{"formula": "bare Ru(0001) slab", "case": "reaction [C6H5FN]* + Ru(tmm)(CO)3 → [C6H5FN]Ru(tmm)(CO)2* + CO (Ru(tmm)(CO)3 = tricarbonyl(trimethylenemethane)ruthenium) at a full inhibitor layer of FC6H4NH2 (bound by FC6H4NH2 → C6H5NF* + ½ H2; 2.5 per nm²), 1.57 nm² supercell, gas pressure 10 Pa", "xc": "transition-state theory on r2SCAN+rVV10", "remark": "not checked against measurements; an unconfirmed saddle; with estimated vibrations", "log10 of the site-normalised net rate (s⁻¹) at 150 °C, parallel reactions not considered": -11.7, "log10 of the site-normalised net rate (s⁻¹) at 250 °C, parallel reactions not considered": -9.7, "log10 of the site-normalised net rate (s⁻¹) at 350 °C, parallel reactions not considered": -8.3}
{"formula": "methylated amorphous SiO2 (a model of SiOCH), with 2.8 Si-CH3 and 1.4 OH per nm², carrying the product of O-H* + Mo(C6H6)2 → O-Mo(C6H6)(C6H6·H)*", "case": "reaction Mo(C6H6)(C6H6·H)* + H2 → MoH(C6H6)* + C6H6·H2, 1.45 nm² cell, gas at 10 Pa", "xc": "transition-state theory on r2SCAN+rVV10", "remark": "not checked against measurements; a lower path may exist; one patch of a glass that a learned potential made; the slab may have a lower form; with estimated vibrations", "log10 of the site-normalised net rate (s⁻¹) at 150 °C, parallel reactions not considered": -7.5, "log10 of the site-normalised net rate (s⁻¹) at 250 °C, parallel reactions not considered": -5.6, "log10 of the site-normalised net rate (s⁻¹) at 350 °C, parallel reactions not considered": -4.3, "log10 of the site-normalised net rate (s⁻¹) at 450 °C, parallel reactions not considered": -3.3}
{"formula": "bare W(110) slab", "case": "reaction [C4H9S]* + HfCpCl3 → Cl* + [C4H9S]Hf(C5H5)Cl2 (HfCpCl3 = trichloro(cyclopentadienyl)hafnium) at a full inhibitor layer of butanethiol (bound by BuSH → C4H9S* + ½ H2; 6.1 per nm²), 1.48 nm² supercell, gas pressure 10 Pa", "xc": "transition-state theory on rev-vdW-DF2//r2SCAN+rVV10", "remark": "not checked against measurements; an inhibitor lifts off the surface, over an unknown barrier; from a constrained structure, not a true saddle; includes a rearrangement of the surface; the final products' energy is unknown; the top may be a constrained point on the way into the layer; with estimated vibrations", "log10 of the site-normalised net rate (s⁻¹) at 150 °C, parallel reactions not considered": -32.4, "log10 of the site-normalised net rate (s⁻¹) at 250 °C, parallel reactions not considered": -26.6, "log10 of the site-normalised net rate (s⁻¹) at 350 °C, parallel reactions not considered": -22.6}
{"formula": "bare Cu(111) slab", "case": "reaction Ru(tmm)(CO)3 → Ru(tmm)(CO)2* + CO* (Ru(tmm)(CO)3 = tricarbonyl(trimethylenemethane)ruthenium) at a full inhibitor layer of 2,2,6,6-tetramethyl-3,5-heptanedione (enol) (bound by Hthd → C11H19O2* + ½ H2; 1.3 per nm²), less one molecule per cell,, 1.48 nm² supercell, gas pressure 10 Pa", "xc": "transition-state theory on optB88-vdW//r2SCAN+rVV10", "remark": "not checked against measurements; an unconfirmed saddle; the inhibitors move aside, over an unknown barrier; the product can fall back, so it assumes a further step that takes 1 s; with estimated vibrations", "log10 of the site-normalised net rate (s⁻¹) at 150 °C, parallel reactions not considered": 1.6}
{"formula": "aminated monoclinic HfO₂(001) with 3.8 × 10¹⁴ cm⁻² bridging NH₂ and 3.8 × 10¹⁴ cm⁻² bridging OH", "case": "reaction O-H* + Ru(EtCp)2 → O-Ru(EtCp)* + EtCpH (Ru(EtCp)2 = bis(ethylcyclopentadienyl)ruthenium), 1.06 nm² supercell, gas pressure 10 Pa", "xc": "transition-state theory on r2SCAN+rVV10", "remark": "this method missed its lab check on sticking probabilities; a higher saddle may lie on the way; crowded by its periodic images; the slab has a lower form", "log10 of the site-normalised net rate (s⁻¹) at 150 °C, parallel reactions not considered": -16.4, "log10 of the site-normalised net rate (s⁻¹) at 250 °C, parallel reactions not considered": -13.4, "log10 of the site-normalised net rate (s⁻¹) at 350 °C, parallel reactions not considered": -11.4, "log10 of the site-normalised net rate (s⁻¹) at 450 °C, parallel reactions not considered": -9.9}
{"formula": "bare Mo(110) slab", "case": "reaction [C4H9S]* + MoO2(acac)2 → acac* + [C4H9S]MoO2(acac) (MoO2(acac)2 = bis(acetylacetonato)dioxomolybdenum) at a full inhibitor layer of butanethiol (bound by BuSH → C4H9S* + ½ H2; 5.9 per nm²), less one molecule per cell,, 1.54 nm² supercell, gas pressure 10 Pa", "xc": "transition-state theory on optB88-vdW//r2SCAN+rVV10", "remark": "not checked against measurements; from a constrained structure, not a true saddle; the separated products may be too high; the top may be a constrained point on the way into the layer; with estimated vibrations", "log10 of the site-normalised net rate (s⁻¹) at 150 °C, parallel reactions not considered": -29.9, "log10 of the site-normalised net rate (s⁻¹) at 250 °C, parallel reactions not considered": -24.7, "log10 of the site-normalised net rate (s⁻¹) at 350 °C, parallel reactions not considered": -21.1}
{"formula": "wurtzite CoO(0001) with 5.7 bridging OH per nm² (a model of cobalt's native oxide)", "case": "reaction O-H* + Mo(NtBu)2(NMe2)2 → O-Mo(NtBu)2(NMe2)* + HNMe2 (Mo(NtBu)2(NMe2)2 = bis(tert-butylimido)bis(dimethylamido)molybdenum), 1.40 nm² cell, gas at 10 Pa", "xc": "transition-state theory on r2SCAN+rVV10", "remark": "this method missed its lab check on sticking probabilities", "log10 of the site-normalised net rate (s⁻¹) at 150 °C, parallel reactions not considered": 4.2, "log10 of the site-normalised net rate (s⁻¹) at 250 °C, parallel reactions not considered": 4.1, "log10 of the site-normalised net rate (s⁻¹) at 350 °C, parallel reactions not considered": 4.1, "log10 of the site-normalised net rate (s⁻¹) at 450 °C, parallel reactions not considered": 4.0}
{"formula": "amorphous Si₃N₄ with 4.3 × 10¹⁴ F/cm² and 4.3 × 10¹⁴ NH/cm²", "case": "reaction Ru(dmbd)(CO)3 → Ru(dmbd)(CO)2* + CO (Ru(dmbd)(CO)3 = tricarbonyl(2,3-dimethylbutadiene)ruthenium), 1.16 nm² supercell, gas pressure 10 Pa", "xc": "transition-state theory on r2SCAN+rVV10", "remark": "this method missed its lab check on sticking probabilities; a higher saddle may lie on the way; an unconfirmed saddle; an upper limit; its edge-sharing tetrahedra may be unusually reactive; one patch of a glass that a learned potential made; the slab has a lower form", "log10 of the site-normalised net rate (s⁻¹) at 150 °C, parallel reactions not considered": -13.0, "log10 of the site-normalised net rate (s⁻¹) at 250 °C, parallel reactions not considered": -10.7, "log10 of the site-normalised net rate (s⁻¹) at 350 °C, parallel reactions not considered": -9.0, "log10 of the site-normalised net rate (s⁻¹) at 450 °C, parallel reactions not considered": -7.8}
{"formula": "TiN(111), with a full layer of O in the places of the next N, and H on one O in three, carrying the product of Ru(chd)(CO)3 → Ru(chd)(CO)2* + CO", "case": "reaction Ru(chd)(CO)2* + H2 → RuH(chd)(CO)2* + H* (with that H on an atom that held the fragment), 0.93 nm² supercell, gas pressure 10 Pa", "xc": "transition-state theory on rev-vdW-DF2//r2SCAN+rVV10", "remark": "not checked against measurements; other bonds change too; the product can fall back, so it assumes a further step that takes 1 s; with estimated vibrations", "log10 of the site-normalised net rate (s⁻¹) at 150 °C, parallel reactions not considered": -15.8, "log10 of the site-normalised net rate (s⁻¹) at 250 °C, parallel reactions not considered": -14.8, "log10 of the site-normalised net rate (s⁻¹) at 350 °C, parallel reactions not considered": -14.2, "log10 of the site-normalised net rate (s⁻¹) at 450 °C, parallel reactions not considered": -13.7}
{"formula": "amorphous MoO3 with 4.1 OH per nm² (a model of molybdenum's native oxide), carrying the product of O-H* + Ru(tmm)(CO)3 → O-Ru(CO)3(tmm·H)*", "case": "reaction Ru(CO)3(tmm·H)* + H2 → RuH(CO)3* + tmm·H2, 1.46 nm² supercell, gas pressure 10 Pa", "xc": "transition-state theory on optB88-vdW//r2SCAN+rVV10", "remark": "not checked against measurements; one patch of a glass that a learned potential made", "log10 of the site-normalised net rate (s⁻¹) at 150 °C, parallel reactions not considered": -11.6, "log10 of the site-normalised net rate (s⁻¹) at 250 °C, parallel reactions not considered": -8.8, "log10 of the site-normalised net rate (s⁻¹) at 350 °C, parallel reactions not considered": -7.0, "log10 of the site-normalised net rate (s⁻¹) at 450 °C, parallel reactions not considered": -5.6}
{"formula": "a-Al₂O₃ (7.2 OH/nm²) bearing O-Co(CO)₂* formed by O-H* + CpCo(CO)2 → O-Co(CO)₂* + CpH", "case": "reaction Co(CO)2* + H2 → CoH(CO)2* + H* (with that H on an atom that held the fragment), 1.11 nm² supercell, gas pressure 10 Pa", "xc": "transition-state theory on rev-vdW-DF2//r2SCAN+rVV10", "remark": "not checked against measurements; one patch of a glass that a learned potential made; the product can fall back, so it assumes a further step that takes 1 s; the slab has a lower form; with estimated vibrations", "log10 of the site-normalised net rate (s⁻¹) at 150 °C, parallel reactions not considered": -16.5, "log10 of the site-normalised net rate (s⁻¹) at 250 °C, parallel reactions not considered": -15.6, "log10 of the site-normalised net rate (s⁻¹) at 350 °C, parallel reactions not considered": -15.0, "log10 of the site-normalised net rate (s⁻¹) at 450 °C, parallel reactions not considered": -14.6}
{"formula": "amorphous TiO₂ surface of 4.1 OH/nm² carrying the O-MoOCl₃* product of the MoOCl₄ step O-H* + MoOCl₄ → O-MoOCl₃* + HCl", "case": "reaction MoOCl3* + H2 → MoHCl3(OH)*, 1.46 nm² supercell, gas pressure 10 Pa", "xc": "transition-state theory on r2SCAN+rVV10", "remark": "not checked against measurements; one patch of a glass that a learned potential made; the product can fall back, so it assumes a further step that takes 1 s; with estimated vibrations", "log10 of the site-normalised net rate (s⁻¹) at 150 °C, parallel reactions not considered": -18.0, "log10 of the site-normalised net rate (s⁻¹) at 250 °C, parallel reactions not considered": -16.5, "log10 of the site-normalised net rate (s⁻¹) at 350 °C, parallel reactions not considered": -15.5, "log10 of the site-normalised net rate (s⁻¹) at 450 °C, parallel reactions not considered": -14.7}
{"formula": "amorphous WO3 with 4.1 OH per nm² (a model of tungsten's native oxide)", "case": "reaction C5H13O2Si* + H* → C3H8 + C2H6O2Si* at a full inhibitor layer of trimethoxy(propyl)silane (bound by Si(nPr)(OMe)3 + H* → SiC5H13O2* + CH4O; 2.0 per nm²), 1.46 nm² cell", "xc": "transition-state theory on optB88-vdW//r2SCAN+rVV10", "remark": "r2SCAN+rVV10 missed its lab check on layers' densities and losses; a higher saddle may lie on the way; a lower path may exist; a structure isn't fully relaxed; one patch of a glass that a learned potential made; with estimated vibrations", "log10 of the site-normalised net rate (s⁻¹) at 150 °C, parallel reactions not considered": -11.2, "log10 of the site-normalised net rate (s⁻¹) at 250 °C, parallel reactions not considered": -6.7, "log10 of the site-normalised net rate (s⁻¹) at 350 °C, parallel reactions not considered": -3.7, "log10 of the site-normalised net rate (s⁻¹) at 450 °C, parallel reactions not considered": -1.5}